{"formula": "initially bare anatase TiO2(101), after adsorbing 3.4 HF per nm²", "case": "reaction HF(g) → HF(surface, split or whole), 1.16 nm² cell", "xc": "rev-vdW-DF2//r2SCAN+rVV10", "remark": "not checked against measurements; a rebuilt layer, which a real surface needn't reach", "cumulative average reaction energy up to this coverage, starting from zero [eV]": -1.16, "interval-averaged reaction energy (coverage from 2.6/nm² to the current coverage) [eV]": -1.23}
{"formula": "Cl-terminated Si(111) (one Cl per top Si atom) with 10.4 Cl per nm² additionally adsorbed", "case": "reaction HCl(g) → Cl(surface) + 1/2 H2(g), in-plane supercell area: 1.15 nm2", "xc": "RPBE//r2SCAN+rVV10", "remark": "r2SCAN+rVV10 missed its lab check on metals; a rebuilt layer, which a real surface needn't reach", "cumulative average reaction energy up to this coverage, starting from zero [eV]": -0.32}
{"formula": "initially bare Cu(111), after adsorbing 18.2 F per nm²", "case": "reaction F(g) → F(surface), 0.66 nm² cell", "xc": "RPBE//r2SCAN+rVV10", "remark": "r2SCAN+rVV10 missed its lab check; a rebuilt layer, which a real surface needn't reach", "cumulative average reaction energy up to this coverage, starting from zero [eV]": -3.21}
{"formula": "bare 2×1-reconstructed diamond(100), dimers symmetric, following oxygen adsorption to 15.8 × 10¹⁴ cm⁻²", "case": "reaction 1/2 O2(g) → O(surface), in-plane supercell area: 1.01 nm2", "xc": "RPBE//r2SCAN+rVV10", "remark": "r2SCAN+rVV10 missed its lab check on metals; a rebuilt layer, which a real surface needn't reach; r2SCAN+rVV10's magnetism here may be an artefact", "cumulative average reaction energy up to this coverage, starting from zero [eV]": -2.53, "interval-averaged reaction energy (coverage from 7.9/nm² to the current coverage) [eV]": -2.68}
{"formula": "AlN(10-10) surface carrying 2.2 adsorbed chlorine atoms per nm², with no adsorbates beforehand", "case": "reaction Cl(g) → Cl(surface), in-plane supercell area: 0.93 nm2", "xc": "RPBE//r2SCAN+rVV10", "remark": "not checked against measurements", "cumulative average reaction energy up to this coverage, starting from zero [eV]": -2.69}
{"formula": "MgO(100), initially unterminated, after 2.8 O/nm² were exchanged for 2 Br each", "case": "reaction O(surface) + Br2(g) → 2 Br(surface) + 1/2 O2(g), in-plane supercell area: 1.41 nm2", "xc": "r2SCAN+rVV10", "remark": "not checked against measurements; a rebuilt layer, which a real surface needn't reach", "cumulative average reaction energy up to this coverage, starting from zero [eV]": 0.38}
{"formula": "RuAl(110) surface carrying 1.0 adsorbed iodine atoms per nm², with no adsorbates beforehand", "case": "reaction HI(g) → I(surface) + 1/2 H2(g), in-plane supercell area: 1.00 nm2", "xc": "rev-vdW-DF2//r2SCAN+rVV10", "remark": "r2SCAN+rVV10 missed its lab check; its electronic state is in doubt; r2SCAN+rVV10's magnetism here may be an artefact", "cumulative average reaction energy up to this coverage, starting from zero [eV]": -2.12}
{"formula": "Cl-covered cubic TaN(100) at a coverage of 20.8 Cl atoms/nm², starting from the clean surface", "case": "reaction HCl(g) → Cl(surface) + 1/2 H2(g), in-plane supercell area: 0.77 nm2", "xc": "r2SCAN+rVV10", "remark": "not checked against measurements; a rebuilt layer, which a real surface needn't reach; r2SCAN+rVV10's magnetism here may be an artefact; the slab may be too thin; the starting surface has a lower form", "cumulative average reaction energy up to this coverage, starting from zero [eV]": -1.36}